First-principles data

Q: What does r2SCAN+rVV10 shifted to the HSE06 gap give for C18H21N (P-1)?
A: The zero-frequency electronic refractive index is 1.71, the high-frequency dielectric constant ε_∞ is 2.92, the index of refraction n for 589 nm light is 1.74, the Δn (long-wavelength limit) is 0.114, the birefringence (λ = 589 nm) is 0.130 and the constringence is 37.

Q: What does r2SCAN shifted to the HSE06 gap give for TlPu(SO4)2 (C2/m, monoclinic)?
A: The zero-frequency electronic refractive index is 1.65, the high-frequency dielectric constant ε_∞ is 2.73, the index of refraction n for 589 nm light is 1.67, the Δn (long-wavelength limit) is 0.039, the birefringence (λ = 589 nm) is 0.040 and the constringence is 64.

Task: estimate the r2SCAN+rVV10 shifted to the HSE06 gap result for K2TlVTe4 (I-42m, tetragonal).
Answer: zero-frequency electronic refractive index 2.85, high-frequency dielectric constant ε_∞ 8.12, index of refraction n for 589 nm light 4.40, Δn (long-wavelength limit) 0.618, birefringence (λ = 589 nm) 2.559 and direct optical absorption onset E_onset at 1 μm⁻¹ 1.56 eV

Task: estimate the r2SCAN+rVV10 shifted to the HSE06 gap result for RbCe2CuS4 (Cmcm, orthorhombic).
Answer: zero-frequency electronic refractive index 2.26, high-frequency dielectric constant ε_∞ 5.10, index of refraction n for 589 nm light 2.39, Δn (long-wavelength limit) 0.111, birefringence (λ = 589 nm) 0.134 and direct optical absorption onset E_onset at 1 μm⁻¹ 2.42 eV

Task: estimate the r2SCAN+U shifted to the HSE06 gap result for BaZnFeF7 (P21/c, monoclinic).
Answer: zero-frequency electronic refractive index 1.56, high-frequency dielectric constant ε_∞ 2.42, index of refraction n for 589 nm light 1.57, Δn (long-wavelength limit) 0.016, birefringence (λ = 589 nm) 0.017 and constringence 59

Task: estimate the r2SCAN+U shifted to the HSE06 gap result for LiNiBO3 (lithium nickel borate) (P-1, triclinic).
Answer: zero-frequency electronic refractive index 1.74, high-frequency dielectric constant ε_∞ 3.03, index of refraction n for 589 nm light 1.77, Δn (long-wavelength limit) 0.080, birefringence (λ = 589 nm) 0.088 and constringence 44

Q: What does r2SCAN+U shifted to the HSE06 gap give for FeHfSbO6 (P42nm, tetragonal)?
A: The zero-frequency electronic refractive index is 2.06, the high-frequency dielectric constant ε_∞ is 4.23, the index of refraction n for 589 nm light is 2.11, the Δn (long-wavelength limit) is 0.106, the birefringence (λ = 589 nm) is 0.110 and the constringence is 25.

Q: What does r2SCAN+rVV10 shifted to the HSE06 gap give for KNa2BiCl6 (R3, rhombohedral)?
A: The zero-frequency electronic refractive index is 1.78, the high-frequency dielectric constant ε_∞ is 3.16, the index of refraction n for 589 nm light is 1.82, the Δn (long-wavelength limit) is 0.012, the birefringence (λ = 589 nm) is 0.013 and the constringence is 24.

Task: estimate the r2SCAN shifted to the HSE06 gap result for RbAgTc2O8 (C2/m).
Answer: zero-frequency electronic refractive index 2.04, high-frequency dielectric constant ε_∞ 4.16, index of refraction n for 589 nm light 2.13, Δn (long-wavelength limit) 0.126, birefringence (λ = 589 nm) 0.185 and constringence 14

Q: What does r2SCAN+rVV10 shifted to the HSE06 gap give for K2MoO2S2 (C2/c)?
A: The zero-frequency electronic refractive index is 2.10, the high-frequency dielectric constant ε_∞ is 4.39, the index of refraction n for 589 nm light is 2.23, the Δn (long-wavelength limit) is 0.342, the birefringence (λ = 589 nm) is 0.516 and the constringence is 8.8.

Q: What does r2SCAN+rVV10 shifted to the HSE06 gap give for K2CeMgTe4 (P2/m, monoclinic)?
A: The zero-frequency electronic refractive index is 2.61, the high-frequency dielectric constant ε_∞ is 6.84, the index of refraction n for 589 nm light is 3.19, the Δn (long-wavelength limit) is 0.347, the birefringence (λ = 589 nm) is 0.640 and the direct optical absorption onset E_onset at 1 μm⁻¹ is 1.68 eV.

Q: What does r2SCAN shifted to the HSE06 gap give for Sr5ZrTi4O15 (Cmmm, orthorhombic)?
A: The zero-frequency electronic refractive index is 2.17, the high-frequency dielectric constant ε_∞ is 4.70, the index of refraction n for 589 nm light is 2.24, the Δn (long-wavelength limit) is 0.005, the birefringence (λ = 589 nm) is 0.003 and the constringence is 21.